{"formula": "rhombohedral B4C", "case": "Si replacing B (next to 5 B and 1 C), 8.33% Si", "xc": "PBE", "calculated largest gap near EF [eV]": 1.441, "calculated gap between the highest occupied and lowest unoccupied levels [eV]": 0.000, "lab value": "undoped B4C (icosahedral, R-3m): band gap = 2.0 eV"}
{"formula": "Co3NiSi8", "sg": "Cmmm, No. 65", "xc": "LDA", "mean density of states in a window of roughly ±0.4 eV centred on EF [states/eV per atom]": 0.264}
{"formula": "CsCaBr3 (10-10) surface", "sg": "P63/mmc, No. 194", "case": "6.7 Å film", "xc": "LDA", "remark": "doubtful: it includes the strain energy of another functional's geometry", "surface energy σ [J/m²]": 0.13}
{"formula": "C40 MoSi2", "case": "Sb replacing Si, 1 in 18", "xc": "PBEsol", "calculated gap between the highest occupied and lowest unoccupied levels [eV]": 0.000}
{"formula": "Ga2AlP3", "sg": "Imm2", "case": "(100) surface, 7.7 Å film", "xc": "LDA", "ionisation energy [eV]": 5.68}
{"formula": "MgO", "sg": "Fm-3m", "case": "(110) surface, 18.0 Å film", "xc": "LAK", "conduction band minimum below the vacuum level [eV]": 2.42, "lab value": "MgO (Fm-3m): electron affinity = 1 eV"}
{"formula": "NiAgCu2Al2", "sg": "P4mm, No. 99", "xc": "PBE", "average volume per atom [Å³ per atom]": 13.5}
{"formula": "Ge", "sg": "Ia-3, No. 206", "xc": "PBEsol", "mean density of states in a window of roughly ±0.4 eV centred on EF [states/eV per atom]": 0.205}
{"formula": "Ag3CuAu2In2", "sg": "Pmm2, No. 25", "xc": "optB88-vdW", "mean density of states in a window of roughly ±0.4 eV centred on EF [states/eV per atom]": 0.287, "Ag3Cu3In2–Ag3Au3In2 mixing energy (Pmm2 endmembers as reference) [meV/atom]": -17.57}
{"formula": "CdZnSe2", "sg": "R3m", "case": "(11-20) surface, 8.3 Å film", "xc": "PET-OMAD-S (machine-learned potential)", "surface energy σ [J/m²]": 0.32}
{"formula": "Ti2SiGe", "sg": "P21/m, No. 11", "xc": "PBEsol", "E_form [eV per atom]": -0.76}
{"formula": "Hf4Ni4SiGe3", "sg": "P-43m", "xc": "r²SCAN", "calculated electronic band gap [eV]": 0.69}
{"formula": "MgCuSb", "sg": "I-4m2", "case": "neutral Cu-on-Sb antisite, under -1.5% of biaxial strain in the (001) plane, 24-atom cell", "xc": "PBEsol", "mean density of states in a window of roughly ±0.4 eV centred on EF [states/eV per atom]": 0.189}
{"formula": "InAlPAs", "sg": "Pm, No. 6", "xc": "PET-OMat-S+D3(BJ) (machine-learned potential)", "average volume per atom [Å³ per atom]": 24.1}
{"formula": "Ge2BiSbTe5", "sg": "Cm, No. 8", "xc": "PET-MAD-S 1.6 (machine-learned potential)", "average volume per atom [Å³ per atom]": 32.8}
{"formula": "Cu3Ni", "sg": "Pm-3m, No. 221", "xc": "CHGNet 0.3.0 (machine-learned potential)", "ΔH_mix from the Fm-3m end members Ni and Cu [meV/atom]": 13.98}